Simulation summary

* spinel CdSc₂S₄: r2SCAN atomic volume 22.3 Å^3/atom
* RuRhP2 [P21/m]: r2SCAN density 8.03 g/cm^3, energy relative to competing phases 32 meV per atom, E_coh 5.33 eV atom⁻¹, total DOS at the Fermi energy 0.18 per eV per atom
* LuCoNi₃P₂ [Pmn2₁]: r2SCAN net spin moment 0.00 μB/atom
* LaPd₂Si₂ [I4/mmm]: r2SCAN net spin moment 0.00 μB/atom
* beta-B2O3 [Cmc21]: r2SCAN, of the electrons alone, at long wavelengths birefringence δ 0.030, optical refractive index 1.703 [measured: B2O3 (amorphous): refractive index = 1.465 (at 546.1 nm, 293 K); B2O3 (hexagonal, P3121): size of the birefringence = 0.033]
* Ba(N3)I [P4/nmm]: r2SCAN frequency of the most intense infrared-active mode 2212 cm⁻¹, integrated molar absorption coefficient of the strongest IR line 2008 km/mol per formula unit, summed intensity of all IR-active modes per unit volume 19.97 km/mol per Å³, strength of the most intense infrared absorption line normalised to the summed strength of all lines 83 %
* K₄PdAuH₈ [C2/m]: r2SCAN+rVV10 net spin moment 0.00 μB/atom
* Cs₂LiCeCl₆ [Fm3̄m]: r2SCAN+rVV10 (remark: the magnetic order is undecided) net spin moment 0.10 μB/atom
* Li₂Ba₃CuAs₃ [P6̄m2]: r2SCAN+rVV10 net spin moment 0.00 μB/atom
* TiMo₂NiB₃ [Cmcm]: r2SCAN+rVV10 density 7.73 g/cm^3, energy relative to competing phases 25 meV per atom, E_coh 6.49 eV atom⁻¹, total DOS at the Fermi energy 0.46 per eV per atom
* LiLuTl₂ [Fm3̄m]: r2SCAN net spin moment 0.00 μB/atom
* Mg₄ScO₄N [I4/mmm]: r2SCAN atomic volume 9.9 Å^3/atom